| Formula | Symmetry | System | Theory | Result |
|---|---|---|---|---|
| NiAu2Ga2 | P3m1, No. 156 | - | r2SCAN meta-GGA | average DOS within approximately ±0.4 eV of the Fermi level 0.395 states/eV per atom |
| Y3Ir2Pd | Cmmm, No. 65 | cobalt-on-iridium substitution, with 25% cobalt | WC | average DOS within approximately ±0.4 eV of the Fermi level 0.555 states/eV per atom; spin polarization near the Fermi level -7.96 %; M_tot per cell 0.562 μB; largest local spin magnetic moment μ_spin 0.861 μB |
| MoAs2 | Cmc21, No. 36 | - | DFT-LDA | average DOS within approximately ±0.4 eV of the Fermi level 0.273 states/eV per atom |
| CoNi7Ge4 | Pm, No. 6 | silver-on-nickel substitution (site 2 of 7), on 1 of 14 sublattice sites | DFT (PBEsol) | average DOS within approximately ±0.4 eV of the Fermi level 0.520 states/eV per atom |